First-principles data

compound; space group; system; theory; result
In3Al2PSb4; R3m, #160; -; r2SCAN; lowest ω_opt(Γ) (< 0 if imaginary) 28.82 cm-1
LaRhF6; R-3; -; PBEsol; "lowest ω_opt(Γ) (< 0 if imaginary) 74.98 cm-1; ⟨ε_∞⟩ 2.693; polarization-averaged long-wavelength refractive index 1.641"
In2AlGaP2Sb2; Cm, #8; -; PET-MAD-S 1.6 (machine-learned potential); lowest ω_opt(Γ) (< 0 if imaginary) 44.75 cm-1
MoAs; P6_3/mmc, #194; -; PET-OMat-S (machine-learned potential); lowest ω_opt(Γ) (< 0 if imaginary) 97.53 cm-1
spinel ZnGa2O4; -; +1.5% strain applied along the [110] axis; GFN1-xTB (tight binding); lowest ω_opt(Γ) (< 0 if imaginary) 60.58 cm-1
CuBC4N4; P-43m; -4.5% uniaxial strain along [001]; BLYP; "lowest ω_opt(Γ) (< 0 if imaginary) 87.14 cm-1; ⟨ε_∞⟩ 3.050; polarization-averaged long-wavelength refractive index 1.746; Δn (n_e − n_o) -0.045"
Ag4IrCu; I422, #97; in the unit cell of Mg4IrCu; r2SCAN; lowest ω_opt(Γ) (< 0 if imaginary) 29.34 cm-1
MgPbSn2Te4; P2/m, #10; biaxially strained by +3% in the (001) plane; r2SCAN; lowest ω_opt(Γ) (< 0 if imaginary) -45.63 cm-1